Task: estimate the r²SCAN result for GaCdPd10As2 in Pmmm, #47.
Answer: mean atomic volume 16 Å^3/atom

Task: estimate the v2-sregTM result for AlCu2Co2Ir in Imm2, #44 (at a pressure of 3 GPa).
Answer: theoretical band gap Eg 0.0 eV